Y3S2 (R-3m); r2SCAN; ħω_p 2.84 eV; v_F,rms 4.80 ×10⁵ m/s; figure of merit ρ_0λ 31.3 ×10⁻¹⁶ Ω m²; lowest Drude plasma frequency 2.82 eV; max. plasma freq. 2.90 eV; ρλ along the most favorable axis 29.4 ×10⁻¹⁶ Ω m²